When V₂WTi₂C₅ (vanadium tungsten titanium carbide) in R3̄m is calculated with WC, the density of states within about 0.2 eV of the Fermi energy is 0.343 states/eV per atom. We ran PBEsol on Al₂SbAs in P4̄m2 and found that its orientationally averaged effective hole mass (harmonic average) is 0.175 m_0, its modulus of rigidity (Hill average) is 32.82 GPa, its VRH Young's modulus is 82.96 GPa, its elastic tensor component C11 is 108.8 GPa and its elastic tensor component C12 is 23.91 GPa. We ran LDA on elemental selenium in C2/m (remark: doubtful: the k-mesh, or the interpolation on it, may be too coarse) and found that its density of states within about 0.2 eV of the Fermi energy is 0.182 states/eV per atom and its ⟨v_F⟩ is 5.976 10⁵ m/s. We ran r2SCAN on Pb2TiRuO6 in Pmm2 and found that its density of states within about 0.2 eV of the Fermi energy is 0.139 states/eV per atom, its spin polarisation of the electronic states near the Fermi level is -79.12 % and its maximum site-projected spin moment is 1.413 Bohr magnetons.